## SiO2 (amorphous, surface OH: 4.1 nm⁻²), band of the antisymmetric C-H stretch of CH3 bonded to N (the higher in wavenumber of 2 such; one mode per cell) at the reacting site after the step O-H* + (O)2Hf(NEtMe)2* → (O)3Hf(NEtMe)* + HNEtMe (earlier: Hf(NEtMe)4 binds at O-H and loses NEtMe as HNEtMe, then the grafted group loses NEtMe as HNEtMe to another O-H), 1.5 nm² per periodic cell
rev-vdW-DF2 results
remark: one small patch, and a learned potential made the glass; the product may have lower forms
d_avg of the bonds involved in the stretching mode: 1.101 Å